Computed values

formula	space group	case	method	remark	result
gaseous Ru(OH)F4	-	-	PW6B95-D3(BJ)//ωB97X-D3(BJ)	-	energy of the doublet relative to the quartet 18.8 kJ/mol
amorphous In-Ga oxide (In:Ga = 1:5)	-	O atom (bonded to 1 In and 3 Ga; to 3 Ga without the defect; 2.55 Å from the defect) at an O vacancy holding two H (charge +2; as one H on metal and a hydroxyl; the missing O was bonded to 1 In and 2 Ga; nearest metals Ga at 1.8 Å, Ga at 1.9 Å, In at 2.3 Å, Ga at 3.1 Å and Ga at 3.3 Å)	HSE06 on r²SCAN geometries	such values missed their lab check; a learned potential made the glass	quadrupole coupling C_Q of ¹⁷O 3.68 MHz
Pr-substituted polar orthorhombic Hf0.5Zr0.5O2 with Pr on 12.5% of cation sites and 3.12% of the O sites vacant to compensate it	-	fully relaxed, single Hf14Zr14Pr4O62 SQS	PBEsol	not checked against measurements	Hill bulk modulus 191 GPa; Hill shear modulus 81 GPa
MoF6 on the aminated (001) surface of monoclinic HfO2, carrying 3.8 bridging NH2 and 3.8 bridging OH groups per nm²	-	undissociated, 0.95 molecules/nm²	HSE06-D3//r²SCAN+rVV10	not checked against measurements; the surface is metastable, as it has a lower form; at best metastable, as a reacted form is lower in r2SCAN+rVV10	adsorption energy (negative if bound) -1.27 eV
coherent epitaxial film of Al0.25Ga0.75N on the (0001) surface of GaN	-	Al atom (bonded to 3 N at 1.88 to 1.90 Å; 1.9 Å from the defect's centre; 3.6 Å into the Al0.25Ga0.75N from the interface at the N face (000-1) of GaN) at an N vacancy (charge 0; spin moment 1 μB; 4.1 Å into the Al0.25Ga0.75N from the interface at the N face (000-1) of GaN) in a stack	HSE06	one small model of the interface; the alloy is an ordered stand-in	intrinsic-atomic-orbital (IAO) charge of Al (ground state) 0.92 e
ZrSi2	Cmcm, no. 63	free-standing [100] NW (diameter 0.83 nm), 12-atom Zr4Si8 repeat unit	PBEsol on rescaled r²SCAN geometries	this method missed its lab check on elements' work functions; partly reconstructed from the ideal cut	work function 4.10 eV
otherwise H-covered diamond(110)	-	reaction C2H2(g) → C2H2* (addition to dangling bonds; one C atom bonds to the bare site) at a bare C atom, a neighbouring C bears H, 1.07 nm² cell	r²SCAN+rVV10	not checked against measurements	adsorption energy before reaction (negative if bound) -0.24 eV; reaction energy (from the separated reactants to the product) -0.48 eV
formation of CHC* and H* from C2H2* on the Al/Ir-terminated IrAl(110) slab with Al preadsorbed at an areal density of 15.6 nm⁻²	-	1.02 nm² surface supercell	RPBE//rev-vdW-DF2	not checked against measurements	reaction energy (each species adsorbed separately) 0.99 eV